DFT results

La3RuI3 (space group P21/m); PBE; total magnetic moment per atom: 0.00 μB per atom
ScCo₃B₂ (space group P6/mmm); PBE; total magnetic moment per atom: 0.00 μB per atom
Mg2ZnF6 (space group I41/amd); PBE; total magnetic moment per atom: 0.00 μB per atom
RaSrCrTaO₆ (space group F4̄3m); r²SCAN; total magnetic moment per atom: 0.00 μB per atom
Pr2MgO4 (space group Cmce); r²SCAN (remark: 4f moments left out); total magnetic moment per atom: 0.00 μB per atom
Tm3Mg5Pd8 (space group Pm-3m); r²SCAN (remark: 4f moments left out); total magnetic moment per atom: 0.00 μB per atom
BaSrPdO₃ (space group Imm2); r²SCAN; total magnetic moment per atom: 0.00 μB per atom
NaCuBe₂O₄ (space group C2/m); r2SCAN+rVV10; total magnetic moment per atom: 0.00 μB per atom